Calculated properties

At the r2SCAN level, InGa3S4 in R3m, #160 shows a hole conductivity effective mass (directional harmonic mean) of 0.537 m0.
According to HSE06, CaOF in C2/m (+2.4% biaxial strain in the (001) plane) (remark: doubtful) has a hole conductivity effective mass (directional harmonic mean) of 6.585 m0.
According to TASK, CuScSe2 in P3m1 has a hole conductivity effective mass (directional harmonic mean) of 0.416 m0.
According to rVV10, C8H7SbS2 in P21 has a hole conductivity effective mass (directional harmonic mean) of 2.069 m0.
At the r2SCAN level, LuScRh2Te2 in P-4m2, #115 shows a hole conductivity effective mass (directional harmonic mean) of 0.141 m0.
At the PBEsol level, Cs2AgBiCl6 double perovskite in Fm-3m (-2.25% biaxial strain in the (001) plane) shows a hole conductivity effective mass (directional harmonic mean) of 0.347 m0, a strain energy of 6.171 meV per atom and a mean biaxial stress (tension positive) of -1.484 GPa.
At the r2SCAN+rVV10 level, delafossite CuInO2 in R-3m, #166 (shear strain of +3.38% between the [0001] and [11-20] directions) (remark: doubtful) shows a hole conductivity effective mass (directional harmonic mean) of 3.074 m0.
At the LDA level, Ag3BrI2 in Imm2, #44 shows a hole conductivity effective mass (directional harmonic mean) of 0.409 m0, a VRH shear modulus G of 4.16 GPa, a Young's modulus (Voigt–Reuss–Hill average) of 12.08 GPa, a ν_H of 0.452 and a polycrystalline P-wave velocity of 2.836 km s⁻¹.
According to LDA, beta-quartz GeO2 in P6222, #180 (remark: doubtful) has a hole conductivity effective mass (directional harmonic mean) of 3.171 m0.
According to HSE06, K2Li2HfTe4 in C2/m (remark: doubtful) has a hole conductivity effective mass (directional harmonic mean) of 0.411 m0.
According to r2SCAN+D3(BJ), C4H8N3O4As in P1, #1 (under an applied pressure of 0.5 GPa) (remark: doubtful) has a hole conductivity effective mass (directional harmonic mean) of 5.270 m0.
According to LDA, CO2 in R-3c, #167 (under an applied pressure of 1 GPa) has a hole conductivity effective mass (directional harmonic mean) of 3.636 m0.
According to EV93, Mg3Zn3Se4Te2 in P3m1 (on the lattice of Mg3Cd3Se4Te2) has a hole conductivity effective mass (directional harmonic mean) of 0.528 m0.
At the r2SCAN level, InAl3P4 in P-4m2, #115 shows a hole conductivity effective mass (directional harmonic mean) of 0.342 m0.
At the PBEsol level, CaSiN2 in P4/nmm, #129 (remark: doubtful) shows a hole conductivity effective mass (directional harmonic mean) of 0.816 m0.
According to r2SCAN, Cs3SO4Cl in P-43m, #215 (remark: doubtful) has a hole conductivity effective mass (directional harmonic mean) of 5.686 m0.
At the r2SCAN level, MoWN4 in P-6m2, #187 shows a hole conductivity effective mass (directional harmonic mean) of 0.427 m0.
At the optB88-vdW level, InSeBr in P3m1, #156 (remark: doubtful) shows a hole conductivity effective mass (directional harmonic mean) of 0.505 m0.
At the rVV10 level, C7H10NO5P in P-1 (at 2 GPa) shows a hole conductivity effective mass (directional harmonic mean) of 2.084 m0.
According to r2SCAN+rVV10, CaMn2NbO6 in P1 has a hole conductivity effective mass (directional harmonic mean) of 2.140 m0 and a largest atomic spin magnetic moment of 4.198 μ_B.
At the r2SCAN+D4 level, Ga4TeSe3 in P63mc, #186 (uniaxially strained by +0.5% along [1-100]) shows a hole conductivity effective mass (directional harmonic mean) of 0.227 m0.
According to r2SCAN, Rb4AgH5 in R-3m, #166 has a hole conductivity effective mass (directional harmonic mean) of 1.194 m0.
At the r2SCAN level, InGa4P4Sb in Imm2, #44 shows a hole conductivity effective mass (directional harmonic mean) of 0.314 m0.
According to r2SCAN, K2CdSiTe4 in Fmm2 (+2.25% biaxial strain in the (010) plane) has a hole conductivity effective mass (directional harmonic mean) of 0.653 m0, a strain energy of 4.636 meV per atom and a mean biaxial stress (tension positive) of 0.953 GPa.
At the LDA level, C10H8BrN3O2 in P21/m, #11 (remark: doubtful) shows a hole conductivity effective mass (directional harmonic mean) of 5.130 m0.
According to WC, Na2O in P42/mnm (remark: doubtful) has a hole conductivity effective mass (directional harmonic mean) of 1.758 m0.
According to r2SCAN+rVV10, Cs2CoSeSF in Cm (+2% uniaxial strain along [11-20]) has a hole conductivity effective mass (directional harmonic mean) of 2.641 m0, a strain energy of 2.030 meV per atom and a uniaxial tensile stress (negative in compression) of 1.409 GPa.
According to HISS, CH4N2S in P21/c, #14 (under an applied pressure of 8 GPa) (remark: doubtful) has a hole conductivity effective mass (directional harmonic mean) of 1.398 m0.
At the r2SCAN level, rhombohedral BN (under an applied pressure of 6 GPa) (remark: doubtful) shows a hole conductivity effective mass (directional harmonic mean) of 0.897 m0.
At the PBEsol level, K4Li2AlGaP4 in I222, #23 (remark: doubtful) shows a hole conductivity effective mass (directional harmonic mean) of 1.647 m0.
According to HSE06+D3, C5FeO5 in C2/c (at 4 GPa) (remark: doubtful) has a hole conductivity effective mass (directional harmonic mean) of 4.928 m0.
According to r2SCAN+D3(BJ), C34H20F4O2 in P-1, #2 (under an applied pressure of 1.5 GPa) (remark: doubtful) has a hole conductivity effective mass (directional harmonic mean) of 1.520 m0.